formula, space group, case, method, remark, result
amorphous indium-zinc oxide (2:1 In:Zn), -, "O atom (of a hydroxyl; neighbours In at 2.19 Å (which has 6 O), In at 2.22 Å (6 O), In at 2.25 Å (6 O); H at 1.012 Å; 1.01 Å from the defect) at interstitial H (charge +1; as a hydroxyl; nearest metals In at 2.6 Å, In at 2.7 Å, In at 2.8 Å, In at 2.9 Å and In at 3.0 Å)", r²SCAN, "not checked against measurements; a learned potential made the glass; without the cell's charged background, about 0.2 eV higher per unit of positive charge; with the core hole its sign may differ", "initial-state O 1s core-level binding energy shift relative to the O average in the defect-free film 0.59 eV; initial-state contribution to the O 1s binding energy shift, referenced to the same atom with no defect present 0.61 eV"
a-SiO₂ terminated by OH at an areal density of 4.1 nm⁻², -, "band of the umbrella of CH3 bonded to Si (2 modes per cell) at the reacting site after the step O-H* + SiMe3(NEt2) → O-SiMe2(NEt2)* + CH4, in-plane cell area of 1.5 nm²", GGA-PBEsol, "not checked against measurements; one small patch, and a learned potential made the glass; the product may have lower forms", IR intensity per cell with the field normal to the surface 33 km/mol
InGaZnO₄ with an amorphous structure, -, "O atom (bonded to 1 Ga and 3 Zn; 3.20 Å from the defect) at an O vacancy with one H 3.5 Å away (charge -1; as H on metal; the missing O was bonded to 3 In and 1 Zn; the metals nearest to the vacant site are Zn at 1.5 Å, Zn at 1.7 Å, Zn at 1.8 Å, Zn at 2.4 Å and Zn at 3.2 Å)", HSE06 on r2SCAN geometries, "such values missed their lab check; a learned potential made the glass; metals trap two of the electrons, and in HSE06 such forms are almost never as stable as charge +1; includes a lasting rearrangement of the glass", C_Q (e²qQ/h) of ¹⁷O 1.67 MHz
interstitial H in the near-interface region of the Al₂O₃/Al₀.₂₅Ga₀.₇₅N(0001) system, -, "2.4 Å into the Al0.25Ga0.75N from interface 2, the N face, (000-1), of Al0.25Ga0.75N against Al2O3, bonded to 1 N at charge +1, bonded to 2 Al + 1 Ga at charge -1", HISS, one site in one model; the same calculation in HSE06 missed its lab check, "E(+1/-1) − EV, with EV of Al₀.₂₅Ga₀.₇₅N 3.78 eV"
interstitial H in amorphous In-Ga-Zn oxide (In:Ga:Zn = 1:2:1), -, 171-atom sample no. 6, HISS + transition-state theory with r2SCAN prefactors, "a learned potential made the glass; the activation energy is too high, to judge by measurements", "log10 of the defect diffusivity in cm²/s, charge +1, 100 °C -15.7; log10 of the defect diffusivity in cm²/s, charge +1, 200 °C -12.9; log10 of the defect diffusivity in cm²/s, charge +1, 300 °C -11.1; log10 of the defect diffusivity in cm²/s, charge +1, 400 °C -9.8"
wurtzite gallium nitride, "P6₃mc, hexagonal", "Be–F defect pair (Be_Ga–F_N), lowest formation energy configuration for each q", HSE, not checked against measurements, "formation energy relative to the unstrained crystal at -1.5% hydrostatic volume strain, charge -1, Fermi energy at the valence band edge -43 meV; formation energy relative to the unstrained crystal at +1.5% hydrostatic volume strain, charge -1, Fermi energy at the valence band edge 31 meV; formation energy at -2% (001) biaxial strain relative to the unstrained crystal, charge state -1, Fermi level at the valence band maximum -178 meV; formation energy at -1% strain under [100] uniaxial stress relative to the unstrained crystal, charge state -1, energetically most favourable orientation, Fermi level at the valence band maximum -194 meV; formation energy at +1% strain under [100] uniaxial stress relative to the unstrained crystal, charge state -1, energetically most favourable orientation, Fermi level at the valence band maximum -86 meV"
"P42/nmc-phase Hf₀.₅Zr₀.₅O₂ whose cation sites are 6.25% Er and whose O sites are 1.56% vacant, the vacancies compensating the dopant", -, "epitaxially strained to the (111) plane of the polar phase at 0% biaxial strain, in its own lowest-energy orientation, single Hf₁₅Zr₁₅Er₂O₆₃ SQS", GGA-PBEsol, the same calculation in r2SCAN+rVV10 missed its lab check, total energy relative to the ferroelectric orthorhombic (Pca2_1) film 20.9 meV per formula unit
wurtzite ZnO:Sn with 2.08% cation-site substitution and 2.08% of cation sites vacant for charge compensation, -, "no applied stress, one SQS realization with cell contents Zn₄₆SnO₄₈", HSE, not checked against measurements, electromechanical coupling coefficient k_t² 9.4 %
interstitial H in amorphous In2O3 (in cells of 150 atoms), -, "charge +1, hydroxyl O bonded to In at 2.12, 2.16 and 2.41 Å, next O at 1.5 Å from H", r²SCAN, a learned potential made the glass; this method's wavenumbers just missed their lab check, harmonic O-H stretching frequency 2666 cm^-1; oxygen–hydrogen bond length 1.016 Å; QB(H) 0.63 e
clean Si(001)-2×1, -, "reaction Al(CH3)3(g) → Al(CH3)2* + CH3* (dissociative adsorption; the two halves go to neighbouring atoms of two dimers in one row) at whichever two nearby dimer atoms give the lowest path (bare Si and bare Si), 2.36 nm² cell", rev-vdW-DF2//r2SCAN+rVV10, not checked against measurements, "adsorption energy E_ads of the reactant (negative = exothermic) -0.92 eV; ΔE_rxn relative to the separated reactants, best site found -2.37 eV"
bare Co(0001) slab, -, "B atom (in B2H5; bonded to 3 H and B, and to 3 Co of the surface) of the adsorbed product of the step B2H6 → H* + B2H5* (B2H6 dissociates at its B-H bond), at a coverage of 1.19/nm²", RPBE ΔSCF on r2SCAN+rVV10 geometries, not checked against measurements; the product may have lower forms, work-function-corrected B 1s BE shift (adsorbate-free surface Φ added) relative to B bonded to 4 H and B in gas-phase B₂H₆ -2.42 eV
SiH₃N(CH₃)₂ adsorbate on Si-terminated Mo₃Si(110) bearing 8.9 Cl atoms nm⁻², -, in-plane cell area 1.35 nm², optB88-vdW//rev-vdW-DF2, the same calculation in rev-vdW-DF2 missed its lab check on clean surfaces; it binds differently on the clean surface, adsorption energy relative to that on the clean surface (positive = destabilized) 1.56 eV
amorphous SrTiO3, -, "reaction Sr-O + H2 → Sr-H + H-O of one molecule with one Sr-O bond, at one 2.54 Å bond picked for a low transition state, with the attacked Sr bonded to 7 O, and the leaving O to 1 Ti and 3 Sr at angles of 100°, 104° and 146° to the bond", r2SCAN+rVV10, "barely checked against measurements; a learned potential made the glass; other bonds change too; probably about 0.2 eV too low, to judge by coupled cluster on molecules; the search is unsure in glasses with a metal; reducing the cations instead may be far more favourable; includes the molecule's move from another atom, where it may react more easily; the attacked bond doesn't fully break", energy barrier relative to the most stable pre-reaction complex at the bond 0.24 eV
HfF4(100) with one added HfF4 unit, -, "reaction HfI3* + F* + HI(g) → HfI4* + HF(g) at the added Hf atom (originally bonded to 6 F), 1.52 nm² cell", HSE06-D3(BJ)//r2SCAN+rVV10, not checked against measurements, ligand-uptake reaction energy 0.45 eV
"initially bare NbN(100), after adsorbing 10.3 H per nm²", -, "removal of one surface atom as NH3(g), 0.78 nm² cell", rev-vdW-DF2//r2SCAN+rVV10, "not checked against measurements; a rebuilt layer, which a real surface needn't reach; an upper bound", "minimum removal energy over the sites sampled, any ligands coming from the surface 1.71 eV"
bare wurtzite ZnO(10-10), -, "ordered monolayer of the phosphonic acid C11H23O3P (R-PO(OH)2 → RPO3H* + H*, R = undec-10-enyl, H* on a surface anion), 3.98 molecules per nm², 2 per cell", rev-vdW-DF2, "this kind of calculation missed its lab check; such changes were mostly too negative; a proton has passed between the heads, so the equation gives their average form", "vacuum level shift ΔE_vac on coating, excluding band bending 0.09 eV"
the reaction CH3CH(CH3)OH* → CH3C(CH3)OH* + H* on Mo(110) precovered with 1.7 PhEt per nm², -, "1.75 nm² cell, PhEt: ethylbenzene", RPBE//rev-vdW-DF2, the search may have missed a lower arrangement of the layer; the clean surface's cell may differ in width, difference in gas-referenced transition-state energy between the covered and clean surfaces (covered − clean) 0.58 eV
"Mg/Mo co-substituted AlN in the layered hexagonal phase, kept flat, with cation-site fractions of 37.5% and 12.5%, respectively", -, "no applied stress, one SQS realization with cell contents Al₂₄Mg₁₈Mo₆N₄₈", r²SCAN, "not checked against measurements; an electronic state is unsure; a structure has almost no gap, so the k-mesh may be too coarse; a structure wasn't relaxed in its final electronic state; sensitive to the k-mesh or electronic state", energy relative to the wurtzite-type (B4) structure 24.4 meV per formula unit
a bilayer of α-In2Se3-type Ga2Te3 (fourfold side down) on α-In2Se3-type Ga2Te3 (fourfold side up) sliding from AcBbA BaAcB to AcBbA CbBaC stacking, -, "sites lettered from the bottom, anions in capitals", optB86b-vdW, "not checked against measurements; rough, as the gap is nearly or fully closed; a layer's own planes slip at some shifts, so it may keep its form only by symmetry; sensitive to the choice of valence shells", interlayer binding energy (in AcBbA CbBaC stacking) 19.42 meV/Å²
clean Ge(111)-2×2 with adatoms, -, "reaction Sb(CH3)3(g) → Sb(CH3)2* + CH3* (dissociative adsorption; Sb(CH3)2 goes to the Ge adatom and CH3 to the Ge rest atom) at an adatom and the nearest rest atom (bare Ge and bare Ge), 1.66 nm² cell", r2SCAN+rVV10, -, Sb-Ge internuclear distance across the new bond in the optimized product structure 2.67 Å; C-Ge internuclear distance across the new bond in the optimized product structure 1.97 Å
MgZn3Se4, P-43m, "vanadium (V, which isn't a vacancy) on Zn's site, an ordered alloy", DD-RSH-CAM, less sure for a partly filled d or f shell; this method missed its lab check, E(+/0) - E_VBM 1.51 eV; E_CBM - E(+/0) 1.86 eV
4H-silicon carbide, -, "P substituting for C paired with vanadium substituting for Si, 4H polytype, charge 0, spin 1, on the quasi-cubic site of C and the quasi-cubic site of Si, about C3v symmetry, nucleus: Si with 4 C at 1.84 to 1.93 Å, 2.69 Å from the atom with the most spin, mean of 3 alike", r2SCAN on HSE06 geometries, the isotropic part lacks core polarization, ²⁹Si isotropic hyperfine coupling constant -15.6 MHz; ²⁹Si dipolar hyperfine coupling T (A∥ = a_iso + 2T) -0.69 MHz
the reaction Al(iPr-amd)(C2H5)* → Al(C2H5)* + iPr-amd* on Al/Cu-terminated θ-CuAl2(101), -, "iPr-amd: N,N'-diisopropylacetamidinate", harmonic transition-state theory on RPBE//rev-vdW-DF2, a much lower path may exist; DFT didn't follow the whole path, "log10(kf/s⁻¹) at 200 °C -1.9; log10(kf/s⁻¹) at 300 °C 0.6; log10(kf/s⁻¹) at 400 °C 2.4; log10 of the site-normalized backward rate constant in s⁻¹ at unit coverages, 300 °C 1.9"
hydroxylated (0001) face of La₂O₃ in the hexagonal phase with an areal density of 10.0 OH per nm², -, "band of the antisymmetric La-O stretch of O bonded to Hf and three La (one mode per cell) at the reacting site after the step O-H* + O-HfCl3* → (O)2HfCl2* + HCl (earlier: HfCl4 binds at O-H and loses Cl as HCl), in-plane cell area of 1.2 nm²", r2SCAN+rVV10, one of several forms of this termination; the product may have lower forms, avg. bond length (stretching bonds) 2.439 Å; longitudinal interatomic force constant (Cartesian IFC) of the bond 2.2 eV/Å²; contribution of the assigned motion to the band 50 %